formula, symmetry, functional, absorption of a small sphere in water (400 to 700 nm) [μm²/μm³], absorption of a small sphere in water (700 to 1350 nm) [μm²/μm³]
Ga₂ScY, "Amm2, #38", DFT-r2SCAN, 19, 6.5
AuAg, "I4₁/amd, #141", DFT-r2SCAN, 40, 0.97
Co₃Ge, "Pm3̄m, #221", DFT-r2SCAN, 18, 5.6
AgPd₂Sb₂, "C2/m, #12", DFT-r2SCAN, 22, 4.0
AuRu₂La₆, "C2/m, #12", DFT-r2SCAN, 15, 5.0
La₃PSe₂, "C2/m, #12", r2SCAN+rVV10, 11, 29
Sr2AgIn5, Cmcm, DFT-r2SCAN, 14, 4.2
Bi₂GaIn₆, "Amm2, #38", r2SCAN+rVV10, 7.0, 2.1
YRuRhB2, I-4m2, DFT-r2SCAN, 16, 8.1
Sc2Pt2Au, P4/mbm, DFT-r2SCAN, 18, 5.9
Na3Pt9B5, Cmcm, DFT-r2SCAN, 18, 4.9
SrIrZn2, R3m, DFT-r2SCAN, 17, 7.3
Ru₅TaHf₄, "P4/mmm, #123", DFT-r2SCAN, 9.8, 5.5
Ba2Pd4Ge3Sb, P-4m2, DFT-r2SCAN, 29, 5.1
Zn₂AgCo, "P4/mmm, #123", DFT-r2SCAN, 19, 4.3
CoMnNb, "Imma, #74", DFT-r2SCAN, 9.5, 3.3
ZnKCs₂F₆, "Fm3̄m, #225", DFT-r2SCAN, 11, 3.3
BiZrCa, "I4/mmm, #139", r2SCAN+rVV10, 14, 9.0
SnZnAu₂Ba, "I4̄m2, #119", DFT-r2SCAN, 22, 4.5
InAuHfMg, "P4mm, #99", DFT-r2SCAN, 12, 4.7
ZrV8W3, P3m1, DFT-r2SCAN, 9.2, 2.9
tetragonal dimanganese boride, "I4/mcm, #140", DFT-r2SCAN, 11, 3.5
NiCo₃Y₂, "R3̄m, #166", DFT-r2SCAN, 14, 4.0
Al₃Ni₄Sc, "R3̄m, #166", DFT-r2SCAN, 19, 7.5